DFT results

Task: estimate the PBEsol result for SiGe (P63/mmc) (uniaxially strained by -1.2% along [11-20]).
Answer: wavenumber of the lowest-lying optical phonon at the Brillouin zone centre (negative if imaginary) 58.40 cm^-1

Task: estimate the PBEsol result for a sheet of LiBr (lithium bromide) (in-plane strain: +3.2%, biaxial).
Answer: wavenumber of the lowest-lying optical phonon at the Brillouin zone centre (negative if imaginary) 61.28 cm^-1

Task: estimate the PET-OMat-S (machine-learned potential) result for ZnAl2Se4 (zinc aluminum selenide) (I-4) (uniaxially strained by -2% along [001]).
Answer: wavenumber of the lowest-lying optical phonon at the Brillouin zone centre (negative if imaginary) 79.58 cm^-1

Task: estimate the MACE-MPA-0 (machine-learned potential) result for Pb2TiSnO6 (Pmm2).
Answer: wavenumber of the lowest-lying optical phonon at the Brillouin zone centre (negative if imaginary) -40.97 cm^-1

Task: estimate the LDA result for MgZn (P-6m2) (-0.75% biaxial strain in the (0001) plane).
Answer: wavenumber of the lowest-lying optical phonon at the Brillouin zone centre (negative if imaginary) 142.7 cm^-1

Q: What does GFN1-xTB (tight binding) give for Ge3Si7 (I-4m2)?
A: The wavenumber of the lowest-lying optical phonon at the Brillouin zone centre (negative if imaginary) is 66.05 cm^-1.

Task: estimate the LDA result for Al2SbAs (P-4m2).
Answer: wavenumber of the lowest-lying optical phonon at the Brillouin zone centre (negative if imaginary) 48.57 cm^-1

In experiments on CdBr2 (R-3m), the refractive index is 2.027 (at 589 nm, middle principal value).
Task: estimate the PBE+D3(BJ) result for CdCl2-type cadmium dibromide.
Answer: wavenumber of the lowest-lying optical phonon at the Brillouin zone centre (negative if imaginary) 75.83 cm^-1, direction-averaged optical dielectric constant 4.143, direction-averaged n(0) 2.035 and extraordinary minus ordinary refractive index -0.172

Q: What does LDA give for BAs (boron monoarsenide) (P63/mmc) (-3% isotropic strain within the (0001) plane)?
A: The wavenumber of the lowest-lying optical phonon at the Brillouin zone centre (negative if imaginary) is 22.32 cm^-1.

Q: What does PBE give for InGaPSb (Pmm2)?
A: The wavenumber of the lowest-lying optical phonon at the Brillouin zone centre (negative if imaginary) is 56.47 cm^-1.

Q: What does revPBE give for hexagonal WSi2 (P6222) (-4.5% biaxial strain in the (0001) plane)?
A: The wavenumber of the lowest-lying optical phonon at the Brillouin zone centre (negative if imaginary) is 150.1 cm^-1.

Task: estimate the PBEsol result for zinc-blende hafnium(IV) carbide (uniaxially strained by +1.2% along [111]).
Answer: wavenumber of the lowest-lying optical phonon at the Brillouin zone centre (negative if imaginary) 556.9 cm^-1

In experiments on unstrained KNbO3 (Amm2), the electronic permittivity is 4.69. In experiments on unstrained KNbO3 (amorphous), the refractive index is 2.119 (barrier layer amorphised by He ion implantation, waveguide mode profiling).
Task: estimate the PBE result for rhombohedral KNbO3 (R3m) (+1% uniaxial strain along [11-20], other dimensions held).
Answer: wavenumber of the lowest-lying optical phonon at the Brillouin zone centre (negative if imaginary) 165.9 cm^-1, direction-averaged optical dielectric constant 5.046 and direction-averaged n(0) 2.246

Q: What does PBE+D3(BJ) give for wurtzite gallium monoarsenide (P63mc) (-2.4% isotropic strain within the (0001) plane)?
A: The wavenumber of the lowest-lying optical phonon at the Brillouin zone centre (negative if imaginary) is 50.84 cm^-1.

Task: estimate the r2SCAN+D4 result for MgHgSe2 (P3m1).
Answer: wavenumber of the lowest-lying optical phonon at the Brillouin zone centre (negative if imaginary) 32.45 cm^-1

Task: estimate the PBEsol result for Cu2InAlS4 (P-3m1).
Answer: wavenumber of the lowest-lying optical phonon at the Brillouin zone centre (negative if imaginary) 17.63 cm^-1

Q: What does r2SCAN give for dhcp metallic silver?
A: The wavenumber of the lowest-lying optical phonon at the Brillouin zone centre (negative if imaginary) is 49.99 cm^-1.

Task: estimate the LDA result for HfTe2 (hafnium(IV) telluride) (P-3m1).
Answer: wavenumber of the lowest-lying optical phonon at the Brillouin zone centre (negative if imaginary) 106.3 cm^-1

Q: What does PET-MAD-S 1.6 (machine-learned potential) give for ZnGeN2 (zinc germanium dinitride) (R3m) (+1.6% isotropic strain within the (0001) plane)?
A: The wavenumber of the lowest-lying optical phonon at the Brillouin zone centre (negative if imaginary) is 133.2 cm^-1.

Q: What does MACE-MPA-0 (machine-learned potential) give for AuBO2 (R-3m)?
A: The wavenumber of the lowest-lying optical phonon at the Brillouin zone centre (negative if imaginary) is -553.9 cm^-1.

Q: What does PBEsol give for Al2PAs (R3m)?
A: The wavenumber of the lowest-lying optical phonon at the Brillouin zone centre (negative if imaginary) is 85.20 cm^-1 and the direction-averaged optical dielectric constant is 8.931.

Q: What does MACE-MPA-0 (machine-learned potential) give for CoPtNi (P3m1)?
A: The wavenumber of the lowest-lying optical phonon at the Brillouin zone centre (negative if imaginary) is 89.00 cm^-1.

Task: estimate the PBE result for CuPt-ordered Ga2PAs (R3m) (+2.25% biaxial strain in the (0001) plane).
Answer: wavenumber of the lowest-lying optical phonon at the Brillouin zone centre (negative if imaginary) 69.73 cm^-1

Q: What does PET-OMAD-S (machine-learned potential) give for W2MoSi6 (C222) (+2.4% isotropic strain within the (100) plane)?
A: The wavenumber of the lowest-lying optical phonon at the Brillouin zone centre (negative if imaginary) is 131.4 cm^-1.